DFT results

When AlNaO2 (#92) is calculated with r2SCAN meta-GGA, the net spin moment is 0.00 μ_B/atom.